| compound | space group | system | method | remark | result |
|---|---|---|---|---|---|
| CaPd2Ge2 | I4/mmm | on the lattice of CaCo2Ge2 | PBE | - | mean density of states in a window of roughly ±0.2 eV centred on E_F 0.569 states/eV per atom |
| V3PdCu3Zn | P4mm | - | revPBE | - | mean density of states in a window of roughly ±0.2 eV centred on E_F 0.694 states/eV per atom |
| Pt3Cd3Sn2 | Pmm2 | - | rSCAN | - | mean density of states in a window of roughly ±0.2 eV centred on E_F 0.348 states/eV per atom |
| TaWS4 | P-6m2 | +3% biaxial strain in the (0001) plane | r2SCAN+rVV10 | - | mean density of states in a window of roughly ±0.2 eV centred on E_F 0.393 states/eV per atom |
| Sn7Ge | P-43m | - | r2SCAN | - | mean density of states in a window of roughly ±0.2 eV centred on E_F 0.042 states/eV per atom; polycrystalline shear modulus in the Voigt-Reuss-Hill approximation 26.74 GPa; VRH-averaged elastic modulus E 67.15 GPa; stiffness matrix element C11 71.27 GPa; stiffness matrix element C12 33.03 GPa; stiffness matrix element C44 33.48 GPa |
| corundum-type Ti2O3 | R-3c | - | rVV10 | doubtful | mean density of states in a window of roughly ±0.2 eV centred on E_F 0.446 states/eV per atom |
| Pb2HfNbO6 | Pmm2 | - | PBE | - | mean density of states in a window of roughly ±0.2 eV centred on E_F 0.349 states/eV per atom |
| Hf3TiN4 | Imm2 | - | PBE | - | mean density of states in a window of roughly ±0.2 eV centred on E_F 0.275 states/eV per atom |